First-principles data

Calculations on Cl-for-O substitution in the TiN(001)/a-Ta₂O₅/TiN(001) stack (excess O: 5.2 nm⁻²) (2.2 Å from the electrode's outer plane at interface 1, at a site bonded to 1 Ta + 1 Ti, 8.6×10¹³ per cm²) with LAK (remark: one site in one model; not checked against measurements) yield a formation energy at the electrode's Fermi level (against Cl2 molecules and O2 molecules) of 3.03 eV. Calculations on substitutional C on the N site in the TiN(001)/m-HfO₂(010)/TiN(001) MIM stack, O-rich by 7.5 per nm² (in the electrode's outer plane at interface 1, at a site bonded to 5 Ti, 9.4×10¹³ per cm²) with LAK (remark: one site in one model; not checked against measurements) yield a formation energy at the electrode's Fermi level (against graphite and N2 molecules) of 2.49 eV. Calculations on Al on Ta's site in a stack of amorphous SiO2 between TaN(001) electrodes with 4.0 more O per nm² (2.1 Å from the electrode's outer plane at interface 1, at a site bonded to 5 N + 1 O, 8.0×10¹³ per cm²) with DFT-r2SCAN (remark: one site in one model; the defect moves or rebonds away from this site; includes another atom's leaving its site; not checked against measurements) yield a formation energy at the electrode's Fermi level (against fcc Al and bcc Ta) of -1.25 eV.